Simulation summary

Q: What does r2SCAN+rVV10 give for SnBiAgSe$_4$ (space group Imma)?
A: The interband ε$_2$ at 3 eV is 13 and the interband ε$_2$ at 5 eV is 8.6.

Task: estimate the DFT (r2SCAN) result for NpAuN (space group P4/nmm).
Answer: interband ε$_2$ at 0.5 eV 25, interband ε$_2$ at 0.75 eV 18, interband ε$_2$ at 1 eV 20, interband ε$_2$ at 1.25 eV 20, interband ε$_2$ at 1.5 eV 18 and interband ε$_2$ at 2 eV 17

Task: estimate the DFT (r2SCAN) result for InIr$_2$Mg$_4$Si (space group P$\bar{6}$m2).
Answer: interband ε$_2$ at 0.5 eV 20, interband ε$_2$ at 0.75 eV 18, interband ε$_2$ at 1 eV 22, interband ε$_2$ at 1.25 eV 13, interband ε$_2$ at 1.5 eV 14 and interband ε$_2$ at 2 eV 15

Q: What does DFT (r2SCAN) give for Rh$_3$Hf$_2$Sc$_2$ (space group R$\bar{3}$m)?
A: The interband ε$_2$ at 0.5 eV is 12, the interband ε$_2$ at 0.75 eV is 18, the interband ε$_2$ at 1 eV is 21, the interband ε$_2$ at 1.25 eV is 26, the interband ε$_2$ at 1.5 eV is 27 and the interband ε$_2$ at 2 eV is 18.

Q: What does DFT (r2SCAN) give for TaNb2Pd (space group P4mm)?
A: The interband ε$_2$ at 3 eV is 14 and the interband ε$_2$ at 5 eV is 15.

Q: What does DFT (r2SCAN) give for Nb6MnGa2 (space group P-62m)?
A: The interband ε$_2$ at 3 eV is 20 and the interband ε$_2$ at 5 eV is 12.

Task: estimate the DFT (r2SCAN) result for Ta$_3$O$_2$ (space group Aem2).
Answer: interband ε$_2$ at 0.5 eV 14, interband ε$_2$ at 0.75 eV 10, interband ε$_2$ at 1 eV 12, interband ε$_2$ at 1.25 eV 15, interband ε$_2$ at 1.5 eV 19 and interband ε$_2$ at 2 eV 23

Task: estimate the DFT (r2SCAN) result for ZnIr$_5$Sc$_4$ (space group P4/mmm).
Answer: interband ε$_2$ at 3 eV 8.6 and interband ε$_2$ at 5 eV 18

Task: estimate the DFT (r2SCAN) result for Y3PdZn8 (space group R3m).
Answer: interband ε$_2$ at 0.5 eV 69, interband ε$_2$ at 0.75 eV 63, interband ε$_2$ at 1 eV 48, interband ε$_2$ at 1.25 eV 35, interband ε$_2$ at 1.5 eV 24 and interband ε$_2$ at 2 eV 19

Q: What does DFT (r2SCAN) give for NiTaHf$_2$ (space group P4/mmm)?
A: The interband ε$_2$ at 3 eV is 12 and the interband ε$_2$ at 5 eV is 11.

Q: What does r2SCAN+rVV10 give for ZnBaSb$_2$ (space group Pnma)?
A: The interband ε$_2$ at 0.5 eV is 22, the interband ε$_2$ at 0.75 eV is 20, the interband ε$_2$ at 1 eV is 13, the interband ε$_2$ at 1.25 eV is 10, the interband ε$_2$ at 1.5 eV is 12 and the interband ε$_2$ at 2 eV is 11.

Task: estimate the DFT (r2SCAN) result for Cd$_3$Th (space group P6$_3$/mmc).
Answer: interband ε$_2$ at 0.5 eV 53, interband ε$_2$ at 0.75 eV 58, interband ε$_2$ at 1 eV 49, interband ε$_2$ at 1.25 eV 38, interband ε$_2$ at 1.5 eV 25 and interband ε$_2$ at 2 eV 17

Q: What does DFT (r2SCAN) give for Pt$_7$ZrSr$_2$Ge$_3$ (space group I$\bar{4}$m2)?
A: The interband ε$_2$ at 3 eV is 13 and the interband ε$_2$ at 5 eV is 7.7.

Q: What does DFT (r2SCAN) give for Ag$_2$CuZr (space group Pmm2)?
A: The interband ε$_2$ at 3 eV is 7.9 and the interband ε$_2$ at 5 eV is 7.3.

Task: estimate the DFT (r2SCAN) result for Zn$_4$AuCa$_5$ (space group P4/mmm).
Answer: interband ε$_2$ at 0.5 eV 46, interband ε$_2$ at 0.75 eV 17, interband ε$_2$ at 1 eV 8.3, interband ε$_2$ at 1.25 eV 5.2, interband ε$_2$ at 1.5 eV 4.1 and interband ε$_2$ at 2 eV 4.7

Q: What does DFT (r2SCAN) give for Ni$_4$Zr$_2$HfGe$_4$ (space group Immm)?
A: The interband ε$_2$ at 0.5 eV is 47, the interband ε$_2$ at 0.75 eV is 34, the interband ε$_2$ at 1 eV is 30, the interband ε$_2$ at 1.25 eV is 29, the interband ε$_2$ at 1.5 eV is 25 and the interband ε$_2$ at 2 eV is 20.

Task: estimate the DFT (r2SCAN) result for Sc$_4$NS$_3$ (space group Cmmm).
Answer: interband ε$_2$ at 0.5 eV 48, interband ε$_2$ at 0.75 eV 38, interband ε$_2$ at 1 eV 23, interband ε$_2$ at 1.25 eV 14, interband ε$_2$ at 1.5 eV 11 and interband ε$_2$ at 2 eV 4.8

Q: What does DFT (r2SCAN) give for Y6Pd5Ga (space group Cmmm)?
A: The interband ε$_2$ at 3 eV is 6.2 and the interband ε$_2$ at 5 eV is 11.

Task: estimate the DFT (r2SCAN) result for Au$_6$YCa$_2$ (space group C2/m).
Answer: interband ε$_2$ at 3 eV 8.5 and interband ε$_2$ at 5 eV 6.2

Q: What does DFT (r2SCAN) give for ScY$_4$S$_4$ (space group I4/m)?
A: The interband ε$_2$ at 3 eV is 4.8 and the interband ε$_2$ at 5 eV is 2.8.

Task: estimate the DFT (r2SCAN) result for Y2Ni3RuGe4 (space group P-4m2).
Answer: interband ε$_2$ at 3 eV 11 and interband ε$_2$ at 5 eV 9.7

Q: What does DFT (r2SCAN) give for CuNiHfSi$_2$ (space group I$\bar{4}$m2)?
A: The interband ε$_2$ at 0.5 eV is 88, the interband ε$_2$ at 0.75 eV is 31, the interband ε$_2$ at 1 eV is 17, the interband ε$_2$ at 1.25 eV is 15, the interband ε$_2$ at 1.5 eV is 17 and the interband ε$_2$ at 2 eV is 21.

Task: estimate the DFT (r2SCAN) result for Al$_3$ZnPt$_4$Ca$_2$ (space group P$\bar{4}$m2).
Answer: interband ε$_2$ at 0.5 eV 97, interband ε$_2$ at 0.75 eV 68, interband ε$_2$ at 1 eV 49, interband ε$_2$ at 1.25 eV 32, interband ε$_2$ at 1.5 eV 25 and interband ε$_2$ at 2 eV 15

Q: What does DFT (r2SCAN) give for GaNi$_2$Mg$_3$ (space group Fd$\bar{3}$m)?
A: The interband ε$_2$ at 0.5 eV is 71, the interband ε$_2$ at 0.75 eV is 28, the interband ε$_2$ at 1 eV is 23, the interband ε$_2$ at 1.25 eV is 29, the interband ε$_2$ at 1.5 eV is 31 and the interband ε$_2$ at 2 eV is 26.